Fe3PdNi12 in P4/mmm / PET-OMat-S (machine-learned potential) / shear modulus (Hill average) 90.67 GPa / Young's modulus (Hill average) 232.7 GPa / elastic constant C11 251.8 GPa / elastic constant C12 143.1 GPa / elastic constant C13 142.2 GPa / elastic constant C33 253.4 GPa